crystal & symmetry & system & functional & calculated smallest direct gap [eV] \\
\hline
monoclinic Al₅GaSb₆ (010) & Cm, monoclinic & 6.6 Å thick layer & DFT-r2SCAN & 0.458 \\